Simulation summary

Within r2SCAN, Zr3C2Br2 [P-3m1] is found to have a density of 5.88 g/cm³, an energy above competing phases of 8 meV/atom, a cohesive energy of 6.30 eV/atom and a states at Fermi level of 0.19 per eV per atom. Within r2SCAN, the (12-38) surface of TiTaRe2 [R-3m] is found to have a work function of 4.10 eV.